We ran r²SCAN on La2PdAl7 [P-4m2] and found that its product of resistivity and electron mean free path along the least favourable axis is 51.1 ×10⁻¹⁶ Ω m². We ran r²SCAN on Li3 Pa1 S6 V2 [#12] and found that its calculated lowest direct bandgap is 1.27 eV and its calculated electronic band gap E_g with SOC included is 1.08 eV. When La2MgFeO6 [C2/m] is calculated with r2SCAN+U, the calculated band-gap energy is 1.11 eV. We ran r2SCAN+rVV10 shifted to the HSE06 gap on C₁₂H₁₉Cl₃O₃Si₂ [#2] and found that its direct-transition absorption onset at α = 1 × 10⁴ cm⁻¹ is 4.97 eV, its calculated absorption onset relative to the band gap is 0.04 eV, its direct-transition absorption onset at α = 10 × 10⁴ cm⁻¹ is 5.08 eV, its 589 nm absorption coefficient due to k-conserving transitions is 0.00 per μm and its photovoltaic efficiency limit of a 0.5 μm film from direct optical transitions is 0.0 %. We ran HSE on S1 Se2 [#1] and found that its calculated band-gap energy is 2.41 eV. We ran r2SCAN + SOC on Ag1 P2 Rb5 [#194] and found that its hole-band spin splitting is 0.00 meV, its α (VB spin splitting) is 0.00 eV Å, its spin-splitting energy ΔE (CB) is 0.00 meV and its spin-splitting parameter α of the conduction band is 0.00 eV Å. When At3 Fr2 Rb1 [#164] is calculated with r2SCAN+rVV10 shifted to the HSE06 gap, the direct-transition absorption onset at α = 1 × 10⁴ cm⁻¹ is 3.83 eV, the calculated absorption onset relative to the band gap is 0.03 eV, the direct-transition absorption onset at α = 10 × 10⁴ cm⁻¹ is 4.72 eV, the 589 nm absorption coefficient due to k-conserving transitions is 0.00 per μm and the photovoltaic efficiency limit of a 0.5 μm film from direct optical transitions is 0.2 %. We ran HSE on LiLuMnO3 [Cmcm] and found that its calculated band-gap energy is 2.89 eV. When Pd7InBi2As2 [C2/m] is calculated with r²SCAN, the reflectivity for light of wavelength 450 nm is 62 %, the reflectivity for light of wavelength 550 nm is 67 %, the reflectivity for light of wavelength 633 nm is 69 % and the reflectivity for light of wavelength 650 nm is 70 %. When Rh1 Se4 V1 [#8] is calculated with HSE, the calculated band-gap energy is 0.16 eV. When Fr₂AgCmF₆ [#225] is calculated with r²SCAN, the total magnetic moment is 7 μB per formula unit and the saturation magnetization is 0.39 T. When Fe1 Ru5 Ta6 [#71] is calculated with r²SCAN, the DOS(E_F) is 0.74 per eV per atom.